Calculated properties

| compound | space group | case | theory | heat of formation [eV/atom] |
|---|---|---|---|---|
| ThMo6Se8 | R-3 | - | DFT (r2SCAN) | -0.86 |
| Al₂Si₃₄C₃₅O | #25 | - | DFT (r2SCAN) | -0.34 |
| K3Pt10Si5 | R32 | - | DFT (r2SCAN) | -0.69 |
| ErZnSi | P63/mmc | - | DFT (r2SCAN) | -0.69 |
| 3R-niobium(IV) selenide | - | - | r2SCAN+rVV10 | -1.01 |
| ScTiO₃ | #148 | - | r2SCAN+U | -3.51 |
| Cu₂Nb₂Se₃S | #14 | without spin polarization | r2SCAN+rVV10 | -0.79 |
| NaAu(SO₄)₂ | #14 | - | DFT (r2SCAN) | -1.29 |
| Ag₂In₂TeSe₃ | #5 | - | r2SCANh | -0.54 |
| BaPdCu | #194 | - | r2SCAN+rVV10 | -0.30 |
| Li₂CaPN₃ | #15 | - | DFT (r2SCAN) | -0.95 |
| Ni₄Ga₃Ge | #229 | - | DFT (r2SCAN) | -0.27 |